{"formula": "HfPtSi", "sg": "P-62m", "xc": "DFT-r2SCAN", "incompressibility [GPa]": 202}
{"formula": "palladium platinum carbide (Pd2PtC2)", "sg": "#5", "case": "-4.5% (010) biaxial strain", "xc": "DFT-HSE06", "density of states within about 0.2 eV of the Fermi energy [states/eV per atom]": 0.262, "E(ε) − E(0) [meV atom⁻¹]": 34.25, "mean in-plane stress σ_∥ (positive = tensile) [GPa]": -10.77}